## HfNi₆Si₄ (P6̄m2), neutral H interstitial (Hᵢ), 33-atom cell, from the pure elements
r²SCAN+rVV10 results
E_form: 0.70 eV